Calculated properties

According to PBEsol on r²SCAN geometries, an extra Y atom in amorphous Si4O5N2 (charge +1, Fermi level at mid-gap, mean over cells' lowest sites) (remark: not checked against measurements; a learned potential made the glass) has an E_sol (ref. bulk Y) of -1.99 eV and a formation energy with μ_Y set to the energy of an isolated Y atom of -6.60 eV.